Calculated properties

Al2SeS (R3m)
functional: PBE+D3(BJ)
stiffness matrix element C13: 10.13 GPa
stiffness matrix element C33: 36.17 GPa
stiffness matrix element C44: 8.85 GPa
VRH Poisson's ratio: 0.250